First-principles data

Q: What does HSE06 give for O interstitial defect in the vicinity of the orthorhombic Hf0.5Zr0.5O2(100)/a-SiO2 interface (1.6 Å into the orthorhombic Hf0.5Zr0.5O2 from interface 2, bonded to 2 Hf + 1 O + 1 Zr at charge +2, bonded to 1 Hf + 2 Zr at charge -2) (remark: one site in one model; this method missed its lab check)?
A: The Franck–Condon level for the +1 → 0 charge change, measured up from the VBM of orthorhombic Hf0.5Zr0.5O2 is 2.63 eV, the relaxation energy after the vertical transition from charge +1 to 0 is 1.60 eV, the Franck–Condon level for the 0 → +1 charge change, measured up from the VBM of orthorhombic Hf0.5Zr0.5O2 is 0.01 eV, the relaxation energy after the vertical transition from charge 0 to +1 is 1.02 eV and the ΔQ (+1/0) is 4.1 amu^½ Å.